Computed values

formula; symmetry; system; theory; result
Ni3In2Se2; R-3m; Fe substituting for Ni (Fe_Ni), 1/12 substitution; HSE06; "DOS near E_F (about ±0.4 eV) 0.210 states/eV per atom; spin polarization around the Fermi energy 10.82 %; net magnetic moment of the simulation cell (spin only) 6.42 μ_B; maximum site-projected spin moment 3.055 μ_B"
V2WRh; P4/mmm; -; SevenNet-0 (machine-learned potential); "stiffness matrix element C44 53.40 GPa; Hill-averaged Poisson ratio 0.407; polycrystalline P-wave velocity 4.971 km s⁻¹; v_t (polycrystal) 1.970 km s⁻¹; elastic Debye temperature θ_D 273.6 K"